First-principles data

When intermetallic ThCo2Sn2 (space group P4/nmm) is calculated with r²SCAN, the mass per unit volume is 9.79 g/cm3, the decomposition energy (negative if stable) is 89 meV atom⁻¹, the cohesive energy of the solid is 4.64 eV per atom and the DOS(EF) is 0.57 per eV per atom.